Calculated properties

We ran r²SCAN+D3(BJ)+SOC on the (11-20) surface of Mo2Ru4CuAl (R-3m) (4.3 Å film) (remark: doubtful: it includes the strain energy of another functional's geometry) and found that its surface energy σ is 2.97 J m⁻².
When Co$_4$V$_2$Si$_3$Ge (Amm2, no. 38) is calculated with r²SCAN+rVV10, the density of states N(E) averaged over approximately E$_F$ ± 0.4 eV is 0.806 states/eV per atom, the spin polarisation near the Fermi level is 14.54 % and the largest local spin magnetic moment μ$_{spin}$ is 2.084 μ_B.
When the (001) surface of TaVB3 (Cmcm) (4.6 Å film) is calculated with HSE06, the calculated bandgap energy is 0.00 eV.
We ran r2SCAN on phosphorus at the selenium position (P$_\text{Se}$) (site 2 of 2) in Sn$_6$Sb$_2$TeSe$_3$ (P$\bar{1}$, no. 2) (1 in 9) (remark: doubtful: the cells may differ in a second way, such as a distortion that only some of them made, so their differences needn't come from the stated change) and found that its substitution energy is 0.82 eV.
When SrIrRh$_2$Ga$_4$ (R$\bar{3}$m, no. 166) is calculated with BLYP, the calculated bandgap energy is 0.00 eV.
When a (100) film of ScIn$_4$N$_5$ (about 7 Å thick ({310} on the underlying cubic axes)) is calculated with PBEsol, the vacuum work function is 4.46 eV.
When Ti3CuAg2Al9 (R3) is calculated with MACE-MPA-0 (machine-learned potential), the highest Γ-point phonon frequency of the simulation cell is 338.7 cm⁻¹ and the mixing enthalpy with respect to P3m1 TiCuAl$_3$ and P3m1 TiAgAl$_3$ is 3.083 meV per atom.
When Fe4CoNi3B4 (Amm2) is calculated with PBEsol, the mass per unit volume is 8.109 g cm⁻³, the average nearest-neighbour interatomic distance is 2.101 angstrom, the unit-cell parameter a is 7.001 angstrom, the b is 4.171 angstrom, the c is 7.036 angstrom and the average nearest-neighbor distance around Co (CN = 15) is 2.446 angstrom.
We ran HISS on Os substituting for Ir in MoIrO6 (P4/mnc) (1 in 4) and found that its density of states N(E) averaged over approximately E$_F$ ± 0.4 eV is 0.071 states/eV per atom.
When chlorine at the oxygen position (Cl$_\text{O}$) (next to 1 Ge and 2 Ti) in TiGeO$_4$ (Pmmm, no. 47) (1 in 24) is calculated with LDA, the net spin magnetization integrated over the cell is 0.953 μ_B and the largest local spin magnetic moment μ$_{spin}$ is 0.524 μ_B.
We ran PBEsol on a neutral Bi interstitial in CsMg4SbBi2 (P4/mmm) (32-atom cell, from the pure elements) (remark: doubtful) and found that its defect formation enthalpy ΔH$_f$ is 1.45 eV.
We ran r2SCAN on a neutral vacancy on the vanadium sublattice (v$_\text{V}$) in ScVF$_6$ (Fm$\bar{3}$m, no. 225) (32-atom cell, from the pure elements) (remark: doubtful: the run may have ended in a false, metastable or unconverged electronic or spin state) and found that its defect formation enthalpy ΔH$_f$ is 11.44 eV.
We ran HSE06 on gold at the ruthenium position (Au$_\text{Ru}$) in B2 TiRu (1 in 16) and found that its density of states N(E) averaged over approximately E$_F$ ± 0.4 eV is 0.292 states/eV per atom.
We ran WC on Cu4S2SeTe (#1) and found that its calculated bandgap energy is 0.00 eV.
When lithium at the beryllium position (Li$_\text{Be}$) in K$_2$SrBe$_2$F$_8$ (R$\bar{3}$m, no. 166) (1 in 8) is calculated with r2SCAN (remark: doubtful), the substitution energy is 5.97 eV.
We ran LDA on selenium at the carbon position (Se$_\text{C}$) (site 5 of 5) in SiC (P3m1, no. 156) (1 in 20) and found that its calculated widest DOS gap near the Fermi level E$_F$ is 0.329 eV and its calculated electronic gap between occupied and empty levels is 0.329 eV. Experimentally, undoped SiC (4H, P63mc) has a band gap of 3.26 eV (below 5 K).